First-principles data

(11-23) rhombohedral Ag3Mg2SbO6 surface in R-3c, #167; r2SCAN (remark: may be polar); surface energy γ 1.26 J/m2
(010) monoclinic Ca2NdNbO6 surface in Pc, #7; r2SCAN; surface energy γ 1.08 J/m2
Na2SiO3 in Cmc21, (100) surface; r2SCAN; surface energy γ 0.48 J/m2
(111) cubic MnPtSb surface in F-43m, #216; r2SCAN; surface energy γ 1.11 J/m2
(101) tetragonal ZnInGaSe4 surface in I-4, #82; r2SCAN; surface energy γ 0.45 J/m2
(110) cubic Sc6Ni16Ge7 surface in Fm-3m, #225; r2SCAN; surface energy γ 1.76 J/m2
(01-12) trigonal sodium sulfite surface in P-3, #147; r2SCAN; surface energy γ 0.46 J/m2
(102) chalcopyrite zinc germanium arsenide surface; r2SCAN; surface energy γ 0.74 J/m2
(301) tetragonal RbInTe2 surface in I4/mcm, #140; r2SCAN; surface energy γ 0.25 J/m2
dhcp Pr in P63/mmc, (0001) surface; r2SCAN; surface energy γ 0.85 J/m2
(01-13) trigonal Ac3SnSe2 surface in P-3m1, #164; r2SCAN+rVV10; surface energy γ 0.74 J/m2
Zr6N in P-31m, (20-21) surface; r2SCAN; surface energy γ 1.93 J/m2